First-principles data

Crystal & Case & Functional & Remark & Binding energy of 4 H relative to free atoms (positive = bound), in charge state 0 before and after [eV] & Energy to remove 4 H atoms to the free-atom limit, Fermi level at the top of the Si valence band [eV] & Energy to remove 4 H atoms to the free-atom limit, Fermi level at the Si midgap [eV] & Binding energy vs. 4 free H atoms (bound if > 0), Fermi energy at the conduction-band minimum of Si [eV] \\
\hline
V_Si(H)_4 complex in the near-interface region of HfSiO₄ on Si(001) & at a depth of 3.1 Å in Si, measured from interface 1 between its upper (001) face and HfSiO₄ & HISS & one site in one model; includes a wider rearrangement of the stack; the defect moves or rebonds away from this site; not checked against measurements & 10.89 & 10.89 & 10.89 & 10.89 \\